Computed values

the reaction CHCHCHCCCH* → CHCHCHCC* + CH* on Si-terminated hexagonal MoSi2(10-11)
functional: rev-vdW-DF2
remark: not checked against measurements
reaction energy with each species adsorbed separately: -0.24 eV

splitting of chemisorbed AlBrCl$_2$ into adsorbed AlBrCl and a chlorine adatom on Al-terminated Al$_3$Ta(110)
functional: optB88-vdW//rev-vdW-DF2
remark: this method puts whole depositions too far uphill
reaction energy with each species adsorbed separately: 0.47 eV

surface reaction CF$_3$CO_ads → CCF$_3$_ads + O_ads on single-crystal Ir(111)
functional: optB88-vdW//rev-vdW-DF2
remark: not checked against measurements
reaction energy with each species adsorbed separately: -0.38 eV

the reaction CNH* → CN* + H* on Si-terminated IrSi(011) (axes b < a < c)
functional: r²SCAN+rVV10//rev-vdW-DF2
remark: not checked against measurements
reaction energy with each species adsorbed separately: 0.25 eV

N$_2$H$_4$* → NH$_2$NH* + H* on Mo(110) already carrying 12.5 × 10¹⁴ NH/cm², supercell area of 1.12 nm²
functional: optB88-vdW//rev-vdW-DF2
remark: not checked against measurements
reaction energy with each species adsorbed separately: -0.47 eV

the reaction HI* → H* + I* on Ru(0001) precovered with 5.9 I per nm², 1.02 nm² cell
functional: r²SCAN+rVV10//rev-vdW-DF2
remark: not checked against measurements
reaction energy with each species adsorbed separately: -1.19 eV

surface reaction CH$_3$CH$_2$I_ads → CH$_3$CHI_ads + H_ads on single-crystal Cu(111)
functional: r²SCAN+rVV10//rev-vdW-DF2
remark: not checked against measurements
reaction energy with each species adsorbed separately: 0.49 eV

the reaction Al(CH3CH(CH2)CH3)2(CH2CHCH2)* → Al(CH3CH(CH2)CH3)2* + CH2CHCH2* on Al/Ni-terminated NiAl(110)
functional: rev-vdW-DF2
remark: this method puts whole depositions too far uphill
reaction energy with each species adsorbed separately: -0.31 eV

AlN(10$\bar{1}$0) clean surface, reaction H2O(g) → OH* + H* (dissociative adsorption; OH goes to the Al atom and H to the N atom) at two bonded surface atoms (bare Al and bare N), 1.23 nm² supercell
functional: rev-vdW-DF2//r²SCAN+rVV10
remark: not checked against measurements
E$_{rxn}$ (product vs. separated reactants): -2.95 eV

reaction SiHF$_3$* → SiHF$_2$* + F* on Ru/Si-terminated CsCl-type RuSi(110)
functional: optB88-vdW//rev-vdW-DF2
remark: not checked against measurements; a pose with a barely broken bond is lower
reaction energy with each species adsorbed separately: -0.49 eV

otherwise H-covered Si(001)-2×1, reaction AsH2* + H* → AsH* + H2(g) (elimination from an adsorbed fragment; the group's H leaves with the other site's H) at neighbouring atoms of two dimers in one row (Si-AsH2 and Si-H), 2.36 nm² cell
functional: rev-vdW-DF2//r²SCAN+rVV10
remark: not checked against measurements; its electronic state is in doubt; the path's product lies well above the lowest
ΔE to the non-interacting products (reaction energy): 2.02 eV
desorption energy E$_{des}$ (gaseous product): 0.04 eV

β-Si$_3$N$_4$(0001) substrate with reactive-site densities of 6.0 NH$_2$/nm² and 6.0 NH/nm², reaction N-H* + N-Hf(NEtMe)3* → (N)2Hf(NEtMe)2* + HNEtMe (later ligand exchange; following N-H* + Hf(NEtMe)4 → N-Hf(NEtMe)3* + HNEtMe; the grafted Hf is bonded to one NH and one NH2 of the surface), 1.50 nm² supercell
functional: RPBE//r²SCAN+rVV10
remark: not checked against measurements
ΔE to the non-interacting products (reaction energy): -0.64 eV
reaction energy to the separated products at the best site found: -0.72 eV
reaction energy with products still adsorbed: 0.18 eV
desorption energy E$_{des}$ (gaseous product): -0.82 eV

reaction AlCpCl* → AlCl* + (Cp)* on Al/Co-terminated CoAl(110)
functional: r²SCAN+rVV10//rev-vdW-DF2
remark: this method puts whole depositions too far uphill; the slab's lower magnetic state isn't used
reaction energy with each species adsorbed separately: 0.28 eV

elementary step COH* + * → OH* + C* on Rh(211)
functional: rev-vdW-DF2
remark: not checked against measurements
reaction energy with each species adsorbed separately: -0.55 eV

otherwise clean germanium (001)-(2×1) surface, reaction SiH2* → SiH* + H* (decomposition of an adsorbed fragment; the group's H moves to a surface Ge atom that is two bonds from its site) bridging the two atoms of one dimer (Ge and Ge), 2.56 nm² supercell
functional: HSE06-D3(BJ)//r²SCAN+rVV10
remark: not checked against measurements
reaction energy: 0.32 eV

clean (0001) surface of cobalt, reaction Hf(NMe2)4 → C8H23HfN4* + H* (by C-H scission; Hf(NMe2)4 = tetrakis(dimethylamido)hafnium) at a full inhibitor layer of ethanol (bound by EtOH → C2H5O* + ½ H2; 5.4 per nm²), surface cell area 1.47 nm²
functional: r²SCAN+rVV10
remark: not checked against measurements; the inhibitors move aside, over an unknown barrier
reaction energy before product desorption, relative to the separated reactants: 0.72 eV

elementary step MoO(NH)Cl$_2$* → MoO(HCl)NCl* on β-Mo$_2$N(001) with Mo/N termination
functional: rev-vdW-DF2
remark: this method puts whole depositions too far uphill; a bond is so stretched that an adsorbate may be little more than its pieces
reaction energy with each species adsorbed separately: 2.14 eV

dissociation step *WO(OH)Cl$_2$ → *WOCl$_2$ + *OH on the (110) facet of W
functional: optB88-vdW//rev-vdW-DF2
remark: this method puts whole depositions too far uphill
reaction energy with each species adsorbed separately: -0.07 eV

reaction IrCl(CO)$_3$* + AlH$_3$* → Ir(CO)$_3$* + AlH$_3$Cl* on the Al/Ir-terminated IrAl(110) surface
functional: optB88-vdW//rev-vdW-DF2
remark: this method puts whole depositions too far uphill; a bond is so stretched that an adsorbate may be little more than its pieces
reaction energy with each species adsorbed separately: -1.11 eV

reaction AlH2(acac)* → AlH(acac)* + H* on Al-terminated RuAl(100), acac: acetylacetonate
functional: optB88-vdW//rev-vdW-DF2
remark: this method puts whole depositions too far uphill
reaction energy with each species adsorbed separately: 0.19 eV

H-covered Si(001)-2×1, with its top three layers of Ge, reaction H* + H* → H2(g) (recombinative desorption; both atoms leave one Ge atom) with both atoms from the first of two neighbouring top atoms that aren't dimerised (GeH-H and GeH-H), 2.36 nm² supercell
functional: r²SCAN+rVV10
remark: not checked against measurements
ΔE to the non-interacting products (reaction energy): 0.84 eV
reaction energy with products still adsorbed: 1.07 eV

GaAs(110) clean surface, reaction Sb (adatom) + As (top layer) → Sb (top layer) + As (adatom) (an adatom's exchange into the top layer), 1.35 nm² supercell
functional: HSE06-D3(BJ)//r²SCAN+rVV10
remark: not checked against measurements
reaction energy: 0.52 eV

MoF* + H* → Mo* + HF* on Mo$_5$Si$_3$ (110), Si-terminated surface
functional: rev-vdW-DF2
remark: this method puts whole depositions too far uphill
reaction energy with each species adsorbed separately: 2.32 eV

amorphous HfO$_2$ with 6.7 OH/nm², reaction Hf(NMe2)4 → HfC8H24N4(H)* (in which the surface's O-H bond parts, with what it took from the surface in brackets; Hf(NMe2)4 = tetrakis(dimethylamido)hafnium) at a full inhibitor layer of hexamethyldisilazane (bound by SiMe3(NHSiMe3) + H* → SiC3H9* + SiC3H11N; 2.5 per nm²), less one molecule per cell,, surface cell area 1.19 nm²
functional: optB88-vdW//r²SCAN+rVV10
remark: not checked against measurements; a product has no bond to the surface, and might desorb; one patch of a glass that a learned potential made
reaction energy before product desorption, relative to the separated reactants: -1.35 eV

bare C54-TiSi2(001), reaction [C5H4N]* + HfCl4 → Cl* + [C5H4N]HfCl3* at a full inhibitor layer of pyridine (bound by pyridine → C5H4N* + H*; 3.8 per nm²), less one molecule per cell,, 1.57 nm² cell
functional: optB88-vdW//r²SCAN+rVV10
remark: not checked against measurements; the slab has a lower form
reaction energy before product desorption, relative to the separated reactants: -0.12 eV

reaction Sc(acac)* → Sc(CH3C(O)CHC(CH2)O)* + H* on Sc/Si-terminated ScSi(010) (axes c < a < b), acac: acetylacetonate
functional: RPBE//rev-vdW-DF2
remark: this method puts whole depositions too far uphill; the program warned about an electronic state
reaction energy with each species adsorbed separately: 0.79 eV

splitting of chemisorbed CH$_3$CH(CH$_3$)CH$_3$ into adsorbed CH$_3$CH(CH$_2$)CH$_3$ and a hydrogen adatom on Al-terminated Al$_3$Ti(110)
functional: RPBE//rev-vdW-DF2
remark: not checked against measurements
reaction energy with each species adsorbed separately: 0.81 eV

decomposition of adsorbed Mo(cyclo[CCHCHCHCHCH])(C$_6$H$_6$) to adsorbed Mo(C$_6$H$_6$) and adsorbed cyclo[CCHCHCHCHCH] on the silicon-terminated (110) surface of Mo$_3$Si
functional: rev-vdW-DF2
remark: this method puts whole depositions too far uphill
reaction energy with each species adsorbed separately: -0.59 eV

reaction cyclo[CH(SiCl$_2$)CHCHCHCH]* → (Cp)* + SiCl$_2$* on Si-terminated NbSi$_2$(10$\bar{1}$2)
functional: rev-vdW-DF2
remark: not checked against measurements
reaction energy with each species adsorbed separately: 0.29 eV

amorphous Ta$_2$O$_5$ with 4.7 OH/nm², reaction O-[C5H13O2Si]* + MoO2Cl2 → O-MoO2Cl* + [C5H13O2Si]Cl at a full inhibitor layer of trimethoxy(propyl)silane (bound by Si(nPr)(OMe)3 + H* → SiC5H13O2* + CH4O; 1.6 per nm²), less one molecule per cell,, surface cell area 1.27 nm²
functional: ωB97M-V//r²SCAN+rVV10
remark: not checked against measurements; one patch of a glass that a learned potential made; the separated products may be too high; the slab has a lower form
E(separated products) − E(separated reactants): 0.66 eV

surface reaction Al(C$_2$H$_5$)$_3$* + TiCl$_4$* → Al(C$_2$H$_5$)$_3$Cl* + TiCl$_3$* on the Al-terminated γ-TiAl(110) surface
functional: RPBE//rev-vdW-DF2
remark: this method puts whole depositions too far uphill; may include the slab's own magnetism
reaction energy with each species adsorbed separately: -0.02 eV

Si(001)-(2×1):H with one C atom in the nearest like top-layer position not directly bonded to the reaction site, which is itself not part of the H coverage, reaction Ge2H6(g) → GeH3* + GeH3* (dissociative adsorption) at the two atoms of one dimer (bare Si and bare Si), 2.36 nm² supercell
functional: rev-vdW-DF2//r²SCAN+rVV10
remark: not checked against measurements; other bonds change too; the product isn't quite the equation's
E$_{rxn}$ (product vs. separated reactants): -1.39 eV